Simulation summary

elemental ruthenium [P63/mmc, #194], substitutional-interstitial Mn-H pair (Mn on the Ru site), cell with 96 lattice sites, defect–defect distance 4.48 Å, 1 bridging host atom, H 6-fold coordinated to Ru by RPBE on rescaled r2SCAN geometries (remark: not checked against measurements; the functionals find different magnetic states) => binding energy E_b (positive values indicate an attractive interaction) 0.008 eV